## Ir₄Nb₃Ti (space group P4/mmm, No. 123)
DFT-r2SCAN results
ε″ (interband, 0.5 eV): 84
ε″ (interband, 0.75 eV): 48
ε″ (interband, 1 eV): 24
ε″ (interband, 1.25 eV): 14
ε″ (interband, 1.5 eV): 15
ε″ (interband, 2 eV): 29

## AlZn₂ (space group I4/mmm, No. 139)
DFT-r2SCAN results
ε″ (interband, 3 eV): 9.5
ε″ (interband, 5 eV): 1.5

## Ru₃ZrC (space group Pm-3m, No. 221)
DFT-r2SCAN results
ε″ (interband, 3 eV): 42
ε″ (interband, 5 eV): 12

## Al₂Au₆Cu (space group Fmmm, No. 69)
DFT-r2SCAN results
ε″ (interband, 0.5 eV): 57
ε″ (interband, 0.75 eV): 43
ε″ (interband, 1 eV): 25
ε″ (interband, 1.25 eV): 17
ε″ (interband, 1.5 eV): 14
ε″ (interband, 2 eV): 9.4

## In₈Ca₃ (space group C2/m, No. 12)
DFT-r2SCAN results
ε″ (interband, 0.5 eV): 82
ε″ (interband, 0.75 eV): 45
ε″ (interband, 1 eV): 35
ε″ (interband, 1.25 eV): 28
ε″ (interband, 1.5 eV): 24
ε″ (interband, 2 eV): 23

## Cu₄PdTi (space group F-43m, No. 216)
DFT-r2SCAN results
ε″ (interband, 3 eV): 23
ε″ (interband, 5 eV): 5.6

## CuLaC (space group C2/m, No. 12)
DFT-r2SCAN results
ε″ (interband, 3 eV): 8.0
ε″ (interband, 5 eV): 5.5

## Au₂MgCaBa (space group I-4m2, No. 119)
DFT-r2SCAN results
ε″ (interband, 3 eV): 2.1
ε″ (interband, 5 eV): 4.8

## MgWPd6 (space group P4/mmm)
DFT-r2SCAN results
ε″ (interband, 0.5 eV): 31
ε″ (interband, 0.75 eV): 41
ε″ (interband, 1 eV): 62
ε″ (interband, 1.25 eV): 52
ε″ (interband, 1.5 eV): 42
ε″ (interband, 2 eV): 35

## InCoHf₂ (space group C2/m, No. 12)
DFT-r2SCAN results
ε″ (interband, 0.5 eV): 70
ε″ (interband, 0.75 eV): 43
ε″ (interband, 1 eV): 33
ε″ (interband, 1.25 eV): 25
ε″ (interband, 1.5 eV): 21
ε″ (interband, 2 eV): 18

## IrCoCrV (space group Pmmm, No. 47)
DFT-r2SCAN results
ε″ (interband, 3 eV): 27
ε″ (interband, 5 eV): 8.1

## LaRuPN (space group P4/nmm)
DFT-r2SCAN results
ε″ (interband, 0.5 eV): 1.0
ε″ (interband, 0.75 eV): 1.1
ε″ (interband, 1 eV): 1.3
ε″ (interband, 1.25 eV): 2.8
ε″ (interband, 1.5 eV): 4.3
ε″ (interband, 2 eV): 6.8

## BaIn6 (space group Cmcm)
DFT-r2SCAN results
ε″ (interband, 0.5 eV): 49
ε″ (interband, 0.75 eV): 49
ε″ (interband, 1 eV): 57
ε″ (interband, 1.25 eV): 47
ε″ (interband, 1.5 eV): 37
ε″ (interband, 2 eV): 30

## rhodium silicide (RhSi) (space group P2₁/c, No. 14)
DFT-r2SCAN results
ε″ (interband, 0.5 eV): 0.82
ε″ (interband, 0.75 eV): 9.9
ε″ (interband, 1 eV): 20
ε″ (interband, 1.25 eV): 28
ε″ (interband, 1.5 eV): 24
ε″ (interband, 2 eV): 20

## HfY₂As₃ (space group I4/mmm, No. 139)
DFT-r2SCAN results
ε″ (interband, 3 eV): 11
ε″ (interband, 5 eV): 9.6

## CuAu4Zn2Ge (space group R-3m)
DFT-r2SCAN results
ε″ (interband, 0.5 eV): 59
ε″ (interband, 0.75 eV): 48
ε″ (interband, 1 eV): 36
ε″ (interband, 1.25 eV): 37
ε″ (interband, 1.5 eV): 34
ε″ (interband, 2 eV): 23